First-principles data

1. a-Al2O3 (7.2 OH/nm²), Mo(CO)6 adsorbed on a full inhibitor layer of benzotriazole (bound by benzotriazole + OH* → C6H4N3* + H2O; 3.6 per nm²), in-plane cell area 1.11 nm², pressure of the gas 10 Pa: transition-state theory on rev-vdW-DF2//r2SCAN+rVV10 (remark: not checked against measurements; one patch of a glass that a learned potential made; the slab has a lower form; with estimated vibrations) log10 of the fractional coverage of physisorbed or chemisorbed intact molecules in equilibrium with the gas at 250 °C, not counting reactions -8.7
2. wurtzite ZnO doped with 4.17% Ca on the cation sites, fully relaxed, single Zn46Ca2O48 SQS, single domain: r2SCAN+rVV10 (remark: not checked against measurements) piezoelectric stress coefficient e33 1.39 C/m², piezoelectric stress coefficient e31 -0.67 C/m², piezoelectric stress coefficient e15 -0.52 C/m², effective thin-film piezoelectric coefficient e31,f -1.46 C/m²
3. Mo atom at the [1-210]-axis symmetric tilt grain boundary on the (10-11) plane of hcp Ru, solute concentration at the boundary of 1 atom/0.66 nm²: RPBE (remark: only its sign in r2SCAN was checked against measurements) free-surface minus interface segregation energy per solute atom (Rice-Wang, negative = embrittling), with the most stable site on either fracture surface -0.06 eV
4. α-quartz SiO2 (space group P3_221), As substitutional on O, net spin moment: 1 μB for charge 0, 0 μB for charge -1: r2SCAN + one-dimensional multiphonon theory with HSE06 coupling (remark: a lower state was found; depends on where the coupling is taken; such values missed their lab check badly, and real capture can be far faster) electron capture cross section by direct multiphonon emission at 300 K for the defect in charge state 0 2.2e-19 cm²
5. gaseous MgCl(NH2)⁺, doublet, cation of: amidochloromagnesium: ωB97X-D3(BJ) Mg–Cl separation 2.121 Å, Mg–N separation 2.092 Å, Cl–Mg–N angle 180 degrees
6. gaseous W(PF3), name: (trifluorophosphine)tungsten: B2GP-PLYP-D3(BJ)//ωB97X-D3(BJ) (remark: the triplet is spin-contaminated, so the true gap may differ much; a ground state's spin is unsure) ΔE_elec(triplet − quintet) 0.22 eV
7. gas-phase reaction [In(OSiMe3)3]2 → 2 In(OSiMe3)3: a collision-limit estimate on r2SCAN-D4//PBE0-D3(BJ) (remark: not checked against measurements) upper bound on log10(k∞/s⁻¹) at 200 °C -5.9, upper bound on log10(k∞/s⁻¹) at 300 °C -0.9, upper bound on log10(k∞/s⁻¹) at 400 °C 2.6
8. near-interfacial V_O defect with one F atom added, a-SiO2 on a-InGaZnO4, model #2, z = 5.7 Å into amorphous SiO2, with z = 0 at interface 2: HSE06 (remark: one site in one model) net spin magnetic moment in charge state -1 0.00 Bohr magnetons, distance from the F atom to its nearest bonded neighbor, Si, in the -1 charge state 1.573 Å, q_IAO(F), charge state -1 -0.54 e